Simulation summary

According to RPBE on rescaled rev-vdW-DF2 geometries, a single Sn-for-Al substitution 2.2 Å under the mixed Al–Rh termination of RhAl(110) (remark: the same calculation in rev-vdW-DF2 missed its lab check on pure metals) has a substitution energy referenced to solid α-Sn and solid Al of 1.92 eV and a segregation energy E_seg with respect to the same type of site at a depth of 4.3 Å (negative if this site is favoured) of -0.24 eV.

According to r2SCAN, interstitial hydrogen (H_{i}) diffusion in TaC [Fm-3m] (at the highest saddle for diffusion in three dimensions, H next to 1 C and 3 Ta) (remark: rough, from a coarse k-mesh) has a defect relaxation volume of 2.3 Å^3.

According to CCSD(T)//ωB97X-D3(BJ), the SiFCl + H channel of gas-phase SiHFCl dissociation (remark: not checked against measurements) has a BDE(0 K) of 1.87 eV.

At the transition-state theory on rev-vdW-DF2//r2SCAN+rVV10 level, the reaction Co(CO)3(NO) → Co(CO)2(NO)* + CO on amorphous Si3N4 with 4.3×10¹⁴ cm⁻² NH2 and 4.3×10¹⁴ cm⁻² NH (1.16 nm² cell, gas at 10 Pa) (remark: this method missed its lab check on sticking probabilities; its edge-sharing tetrahedra may be unusually reactive; one patch of a glass that a learned potential made; the adsorbed and transition states count from slightly different forms of the surface; the slab has a lower form) shows a log10 of the net turnover frequency in s⁻¹ at 150 °C, neglecting competing reactions of -8.1, a log10 of the net turnover frequency in s⁻¹ at 250 °C, neglecting competing reactions of -6.6, a log10 of the net turnover frequency in s⁻¹ at 350 °C, neglecting competing reactions of -5.5 and a log10 of the net turnover frequency in s⁻¹ at 450 °C, neglecting competing reactions of -4.7.

At the scalar-relativistic r2SCAN level, a neutral He atom interacting with a neutral Bi atom in vacuum (lowest electronic state found, spin-unrestricted) shows a ⟨S²⟩(R = 2.4 Å) of 3.75, a ⟨S²⟩(R = 2.6 Å) of 3.75, a ⟨S²⟩(R = 2.8 Å) of 3.75, a ⟨S²⟩(R = 3 Å) of 3.75 and a ⟨S²⟩(R = 3.25 Å) of 3.75.

According to r2SCAN+rVV10, Zr(NEtMe)4 adsorbed on Si(100)-(2×1), with one OH and one H on each dimer, and every OH on the same side of the row (coverage 0.42 per nm², intact) (remark: not checked against measurements; at best metastable, as a reacted form is lower in r2SCAN+rVV10) has an adsorption energy E_ads (negative = exothermic) of -1.10 eV.

According to r2SCAN, the Σ51 (117)[1-10] symmetric tilt grain boundary in bcc W has a radius of the largest interstitial hole, to the nearest nucleus of 2.27 angstrom.

According to LC-ωPBE-D3(BJ)/SMD//B3LYP-D4, the aqueous cleavage of the Si-N bond of SiF3-N(SiH3)2 (a cluster model of silicon nitride) by F⁻ (3 further explicit waters, etchant at 1 mol/L, associative path) (remark: this method missed its lab check) has a reactant-complex free energy at 25 °C, referenced to the free reactants of 39.4 kJ/mol, a G_rel of the 1st intermediate (adduct, T = 25 °C, referenced to separated reactants) of -23.9 kJ/mol, a ΔG‡(TS2) with respect to the separated reactants for Si–O bond formation at 25 °C of 0.7 kJ/mol, a Gibbs free energy change from the separated reactants to the second intermediate, an adduct, at 25 °C of -9.1 kJ/mol, a G(TS3, 3 H transfers) − ΣG(isolated reactants) at 25 °C of 31.0 kJ/mol and a ΔG(INT3, adduct) vs. separated reactants at 25 °C of -27.5 kJ/mol.

According to scalar-relativistic ωB97M-V, a neutral Te atom interacting with a neutral Lu atom in vacuum (lowest electronic state found, relative to the separate atoms) (remark: not checked against measurements) has a two-body interaction energy at 0.4 Å separation of 8122.1 eV, a two-body interaction energy at 0.45 Å separation of 5579.9 eV, a two-body interaction energy at 0.5 Å separation of 3953.0 eV, a two-body interaction energy at 0.6 Å separation of 2141.8 eV, a two-body interaction energy at 0.7 Å separation of 1224.0 eV and a two-body interaction energy at 0.8 Å separation of 721.2 eV.

At the rev-vdW-DF2 on r2SCAN+rVV10 geometries level, one H2 molecule in a-InGaZnO4 (at one cell's bottleneck, centred 1.51 Å from the nearest atom of the undisturbed glass, closest contact H to O 1.86 Å) (remark: not checked against measurements; a learned potential made the glass; bonds of the glass change; for the intact gas, which may also react with the glass; the gas reacts beyond the saddle) shows a gas permeation barrier, taken as the maximum insertion energy along the easiest path through the glass with respect to the free gas of 1.79 eV and an ETS − E_min for diffusion (TS: highest point of the easiest path through the glass, min: lowest-energy site) of 1.65 eV.

According to HSE06, V_O + H near the interface of a-Al2O3 on a-In3GaZn2O8 (2.6 Å into the amorphous In3GaZn2O8 from interface 1) (remark: one site in one model; the passivant doesn't stay bonded at the defect; this method missed its lab check) has an isotropic In-115 hyperfine coupling constant of the atom with the largest spin density, charge state +2 of 6542.2 MHz.

According to PBEsol ΔSCF on r2SCAN+rVV10 geometries, an Al atom (bonded to 3 C, and to O of the surface) of intact adsorbed AlEt3 on surface-hydroxylated m-HfO2(-111) (2.3 OH_t and 2.3 OH_br per nm²) (coverage 0.76 per nm²) (remark: not checked against measurements; a bond of the surface opens) has an Al 2p3/2 core-level shift relative to Al bonded to 3 C in gas-phase AlEt3 of -1.64 eV.